WMoTe4 in Cc
functional: rev-vdW-DF2
avg. NN distance at the Te site (3 neighbors): 2.734 Å

InTe in C2/m
functional: PBE+D3(BJ)
avg. NN distance at the Te site (3 neighbors): 2.910 Å